We ran r2SCAN on Mg2AsP7 (P1) and found that its lowest zone-centre optic mode frequency (negative when imaginary) is 114.9 1/cm.
When PtCo3Al4 (P4/mmm) is calculated with PET-OMat-S (machine-learned potential), the c44 is 110.0 GPa, the Poisson's ratio (Hill) is 0.286, the longitudinal sound velocity vl (polycrystalline) is 6.061 km/s, the speed of sound (shear waves, polycrystal) is 3.316 km/s and the Debye characteristic temperature from elastic data is 475.8 K.